First-principles data

At the r2SCAN+rVV10 level, C2P4O4S4F4 [P2/c, #13] shows an average Bader charge of C of 0.29 e, an average Bader charge of P of 3.02 e, an average Bader charge of O of -1.58 e, an average Bader charge of S of -0.93 e and an average Bader charge of F of -0.66 e.
According to r2SCAN, Al13V [C2/m, #12] has an average Bader charge of V of -0.15 e and an average Bader charge of Al of 0.01 e.
According to r2SCAN+rVV10, C4H8B8N2 [C2/c, #15] has an average Bader charge of C of -0.50 e, an average Bader charge of H of -0.58 e, an average Bader charge of B of 1.14 e and an average Bader charge of N of -1.22 e.
At the r2SCAN level, Al2AuPt9 [P4/mmm, #123] shows an average Bader charge of Pt of -0.49 e, an average Bader charge of Au of 0.01 e and an average Bader charge of Al of 2.21 e.